First-principles data

## ZrFePd₄ intermetallic (space group F4̄3m)
DFT-PBEsol results
DOS within ~0.4 eV of E_F: 1.029 states/eV per atom
spin polarisation near the Fermi level: -58.49 %
maximum local spin moment: 3.055 μB

## Sc₁₀Ga₃Bi₃ intermetallic (space group P6̄2m), Oᵢ×, 32-atom simulation cell, with respect to the elemental phases
SevenNet-0 (machine-learned potential) results
defect formation energy: -5.34 eV

## rubidium silver zinc selenide (RbAgZnSe₂) (space group C2/m)
r2SCAN+rVV10 results
calculated largest energy gap near the Fermi level: 1.973 eV
calculated energy separation between the highest filled and lowest empty states: 1.973 eV

## YRh2As2 (space group P4/nmm), (100) surface, 4.2 Å film
AM05 results
DOS within ~0.2 eV of E_F: 0.836 states/eV per atom

## ordered Sr₃In₀.₅Al₀.₅ (100) surface (space group I4/mmm), 11.4 Å slab
DFT (r2SCAN) results
DOS within ~0.2 eV of E_F: 0.907 states/eV per atom

## Y₃Pd₂Al intermetallic (space group P4/mmm), (110) face, 7.3 Å slab
DFT (r2SCAN) results
⟨d_NN⟩: 2.954 Å
geometric slab thickness excluding atomic radii: 5.092 Å
minimum distance between any two atoms: 2.801 Å

## HfZrAg intermetallic (space group P4/nmm), V_Hf×, simulation box of 24 atoms
hybrid DFT (HSE06) results
DOS within ~0.4 eV of E_F: 0.685 states/eV per atom

## trirutile-type nickel tantalate, Cd_Ta, site fraction 1/8
hybrid DFT (HSE06) results
calculated energy separation between the highest filled and lowest empty states: 0.823 eV
total spin moment per cell: 5 μB
maximum local spin moment: 1.732 μB

## NiCu (space group Pnma), (100) surface, 7.0 Å film
DFT-PBEsol results
work function φ: 4.89 eV

## copper(II) tantalate (100) surface (space group Imm2), 8.5 Å slab
SevenNet-l3i5+D3(BJ) (machine-learned potential) results
surface formation energy: 1.11 J/m²

## RhSi3As2 (space group P1), Ir substituting for Rh (site 1 of 2), 1 in 6
GW (G0W0@HSE06) results
calculated largest energy gap near the Fermi level: 1.127 eV
calculated energy separation between the highest filled and lowest empty states: 1.127 eV

## tantalum tungsten molybdenum sulfide (Ta₂WMo₂S₁₀) (space group Cm)
HSE06+D3(BJ) results
remark: doubtful: it includes the strain energy of another functional's geometry
formation enthalpy: -1.12 eV atom⁻¹

## Au9Sn (space group C2/m)
DFT (r2SCAN) results
V/N: 18.1 Å3/atom

## SrLaPd2As2 (space group P-3m1), (11-20) surface, 6.5 Å film
SevenNet-0 (machine-learned potential) results
surface formation energy: 0.87 J/m²

## Mg₂Sn₅ intermetallic (space group P4/mbm)
hybrid DFT (HSE06) results
remark: doubtful
DOS within ~0.4 eV of E_F: 0.405 states/eV per atom

## Al₃Ga₂BN₆ (space group R3), V_B×, 48-atom simulation cell, with respect to the elemental phases
DFT (r2SCAN) results
defect formation energy: 7.74 eV